1. (010) Sc₇Ge₂Te₂ surface (#44), t_film = 20.6 Å: BEEF-vdW electronic density of states near the Fermi level (within about 0.2 eV) 1.087 states/eV per atom
2. (110) Heusler InPd₂Sc surface (#225), t_film = 4.6 Å: HISS WF 3.84 eV
3. ordered TaSe₁.₅Te₀.₅ (#187): r²SCAN+D3(BJ) a 3.499 Å, unit-cell edge length c 26.54 Å
4. Ca2Pd3AuSi4 (P-4m2), neutral Pd-on-Ca antisite, 30-atom cell, from the pure elements: HSE06 hybrid DFT (remark: doubtful: it includes the strain energy of another functional's geometry) E_form 2.00 eV
5. Mo₃WSe₅Te₃ (#1), arsenic on the tellurium site (next to 2 Mo and 1 W), substituted fraction x = 1/6: MVS calculated maximum bandgap in the neighbourhood of the Fermi energy 0.741 eV, calculated energy gap between occupied and unoccupied states 0.000 eV
6. (101̄1) AlB2-type scandium diboride surface (#191), t_film = 17.1 Å: r2SCAN meta-GGA surface energy σ 2.45 J m-2
7. (100) AgMgSr surface (#129), t_film = 4.5 Å: HSE06 hybrid DFT (remark: doubtful) WF 2.52 eV
8. (110) TlThTe₂Br surface (#11), t_film = 8.0 Å: r2SCAN meta-GGA VBM depth below vacuum 5.83 eV